ordered WS1.5Te0.5 (Pmn21, no. 31) was studied in HSE06@PBE, where its calculated VBM–CBM gap equals 1.12 eV.